RPBE//r2SCAN+rVV10 gives the reaction GeCl2(g) → GeCl2* (addition to dangling bonds; the Ge atom bridges the two sites) at neighbouring atoms of two dimers in one row (bare Si and bare Si) on unpassivated, adsorbate-free Si(001) surface, 2×1 (2.36 nm² surface cell) (remark: not checked against measurements; a state with two lone dangling bonds may have a lower, spin-polarized form) a reaction energy relative to the separated reactants of -0.87 eV.

r2SCAN+rVV10//rev-vdW-DF2 gives Ir(CH3CH(CH2)CH3)F5* + H* → IrF5* + CH3CH(CH3)CH3* on the Al/Ir-terminated IrAl(110) surface (remark: this method puts whole depositions too far uphill; a bond is so stretched that an adsorbate may be little more than its pieces) a surface reaction energy ΔE, each adsorbate in its own cell of -0.28 eV.

RPBE//rev-vdW-DF2 gives the reaction Rh(acac)3* + H* → Rh(acac)2* + Hacac* on Si-terminated MnP-type RhSi(011) (axes b < a < c) (Hacac: acetylacetone (enol), acac: acetylacetonate) (remark: this method puts whole depositions too far uphill) a surface reaction energy ΔE, each adsorbate in its own cell of -2.51 eV.

optB88-vdW//rev-vdW-DF2 gives the reaction Ru(Me-amd)2* + H* → Ru(Me-amd)* + HMe-amd* on Ru(0001) (HMe-amd: N,N'-dimethylacetamidine, Me-amd: N,N'-dimethylacetamidinate) (remark: this method puts whole depositions too far uphill) a surface reaction energy ΔE, each adsorbate in its own cell of 0.39 eV.

RPBE//rev-vdW-DF2 predicts that the conversion of Si3H8* + F* into SiH3SiH2SiH2* + HF* on the Si-terminated PtSi(011) slab (bulk cell with b < a < c) (remark: not checked against measurements) has a surface reaction energy ΔE, each adsorbate in its own cell of 0.81 eV.

HSE06-D3(BJ)//r2SCAN+rVV10 predicts that the reaction O-H* + HfI4 → O-HfI3* + HI at a full inhibitor layer of trimethoxy(propyl)silane (bound by Si(nPr)(OMe)3 + H* → SiC5H13O2* + CH4O; 2.5 per nm²) on amorphous HfO2 with 6.7×10¹⁴ OH/cm² (1.19 nm² supercell) (remark: not checked against measurements; one patch of a glass that a learned potential made; the separated products may be too high) has a reaction energy from the separated reactants to the separated products of -0.75 eV.

RPBE//rev-vdW-DF2 gives CCN_ad → C2_ad + N_ad on IrSi (011) (Si-terminated, axes b < a < c) (remark: not checked against measurements) a surface reaction energy ΔE, each adsorbate in its own cell of 1.43 eV.

optB88-vdW//rev-vdW-DF2 predicts that H loss from SiH2F* to give SiHF* and H* on Si-terminated C49-TiSi2(021) (a axis shortest, b axis longest) (remark: not checked against measurements) has a surface reaction energy ΔE, each adsorbate in its own cell of -0.09 eV.

rev-vdW-DF2 on r2SCAN+rVV10 geometries predicts that the reaction B-O + HF → B-F + H-O of one molecule with one B-O bond in BSG dielectric containing four boron atoms per 15 silicon atoms (represented by Si30B8O72) (single site picked for low TS energy, d(B–O) = 1.37 Å, attacked B coordination 3 O, leaving O coordination 1 B + 1 Si, ∠B–O–Si = 124°) (remark: the same calculation in r2SCAN+rVV10 missed its lab check on reaction energies; the glass is a bond-switching model) has a ΔEr with respect to the isolated gas molecule and the empty glass host (exothermic if < 0) of -0.61 eV.

r2SCAN on r2SCAN+rVV10 geometries predicts that the reaction Si-O + H2 → Si-H + H-O of one molecule with one Si-O bond in borophosphosilicate glass (BPSG) with 3 B and 2 P atoms per 14 Si atoms (Si28B6P4O75 cell) (local geometry of one site picked for a low-energy final state: 1.62 Å bond from the attacked Si (4 O ligands) to the leaving O (bound to 1 B and 1 Si, 121° apart)) (remark: the same calculation in r2SCAN+rVV10 missed its lab check on reaction energies; the glass is a bond-switching model; other bonds change too; includes a lasting rearrangement of the glass) has a ΔEr with respect to the isolated gas molecule and the empty glass host (exothermic if < 0) of 0.61 eV.

RPBE//r2SCAN+rVV10 gives the reaction Mg (adatom) + Ga (top layer) → Mg (top layer) + Ga (adatom) (an adatom's exchange into the top layer) on clean GaN(11-20) (1.14 nm² cell) (remark: not checked against measurements) an energy change of the reaction of -0.86 eV.

rev-vdW-DF2 gives the loss of one Cl atom from adsorbed AlBrCl to the Al/Sc-terminated Al3Sc(111) surface, leaving AlBr* and Cl* (remark: this method puts whole depositions too far uphill) a surface reaction energy ΔE, each adsorbate in its own cell of -0.07 eV.